The point defect Ag_Ti in rocksalt TiC (1 out of 16) was studied in MVS, where its near-Fermi-level density of states (DOS, window half-width ≈ 0.4 eV) equals 0.181 states/eV per atom.
Within HSE, the point defect Sc_As⁰ (site 2 of 2) in Sc₆As₃SeS₂ [C2/m] (periodic cell with 36 atoms) is found to have a near-Fermi-level density of states (DOS, window half-width ≈ 0.4 eV) of 0.398 states/eV per atom.
Mg₂PtGaO₆ [R3] was studied in optB88-vdW, where its near-Fermi-level density of states (DOS, window half-width ≈ 0.4 eV) equals 0.446 states/eV per atom.
Within vdW-DF-C09, the point defect Hf_Ca in CaLaIr [Pnma] (1 out of 8) is found to have a near-Fermi-level density of states (DOS, window half-width ≈ 0.4 eV) of 0.678 states/eV per atom.
Within r²SCAN, the point defect Zr_Mo⁰ (site 1 of 3) in Zr₂TiMo₃N₆ [P312] (periodic cell with 36 atoms) is found to have a near-Fermi-level density of states (DOS, window half-width ≈ 0.4 eV) of 0.318 states/eV per atom.
Within HSE, the point defect Bi_Si (site 1 of 4) in WMoSi₄C₆ [P3m1] (1 out of 16) is found to have a near-Fermi-level density of states (DOS, window half-width ≈ 0.4 eV) of 0.247 states/eV per atom.
Within GGA-PBEsol, vanadium replacing tantalum in TaPdCu₄ [F4̄3m] (1 out of 4) (remark: doubtful: the average over energy may be far from the value at the Fermi level itself, and can even change the other way) is found to have a near-Fermi-level density of states (DOS, window half-width ≈ 0.4 eV) of 0.546 states/eV per atom.
Within HSE, Ta₃Mo [Pmma] is found to have a near-Fermi-level density of states (DOS, window half-width ≈ 0.4 eV) of 0.764 states/eV per atom.